Simulation summary

With r2SCAN, we obtain for 312 MAX phase SnTi3C2 a plasma frequency of 4.03 eV, a rms Fermi velocity of 4.89 ×10⁵ m/s, a resistivity times mean free path of 16.5 ×10⁻¹⁶ Ω m², a lowest plasma frequency of 3.57 eV, a highest plasma frequency of 4.24 eV and a resistivity times mean free path along best axis of 15.3 ×10⁻¹⁶ Ω m².
Calculations on Zn3Ti2 (space group I4/mmm) with r2SCAN yield a plasma frequency of 4.58 eV, a rms Fermi velocity of 5.78 ×10⁵ m/s, a resistivity times mean free path of 14.1 ×10⁻¹⁶ Ω m², a lowest plasma frequency of 2.86 eV, a highest plasma frequency of 5.23 eV and a resistivity times mean free path along best axis of 11.1 ×10⁻¹⁶ Ω m².
With r²SCAN+rVV10, we obtain for Ag2AuGeTe4 (space group I-42m) a plasma frequency of 2.86 eV, a rms Fermi velocity of 4.48 ×10⁵ m/s, a resistivity times mean free path of 29.0 ×10⁻¹⁶ Ω m², a lowest plasma frequency of 2.76 eV, a highest plasma frequency of 2.90 eV and a resistivity times mean free path along best axis of 27.5 ×10⁻¹⁶ Ω m².
With r2SCAN, we obtain for SnNi2Mg3 (space group Fd-3m) a plasma frequency of 4.09 eV, a rms Fermi velocity of 5.13 ×10⁵ m/s and a resistivity times mean free path of 15.7 ×10⁻¹⁶ Ω m².